The recoil ejection of HfF5 from the surface of F-modified a-HfO2 (O → 2 F, 5.0 per nm²), initially bare (outward-normal kick to the whole HfF5 group incl. shared ligands, 1 Hf-F and 4 F-Hf bonds to the surface, Hf 1.87 Å below the highest atom, 1.19 nm² cell, 0 K) was studied in r2SCAN (remark: a learned potential made the glass), where its r(Hf–F) of the bond to the substrate prior to the kick equals 2.02 Å, its average F-Hf bond length to the surface before the kick equals 2.17 Å, its mean internal Hf-F bond length of the group before the kick equals 2.02 Å, its total Bader charge of the group before recoil equals -0.81 e, its QTAIM charge of the kicked Hf atom prior to the kick equals 2.80 e and its mean partial charge from Bader analysis on the fluorine attached to it before momentum transfer equals -0.74 e.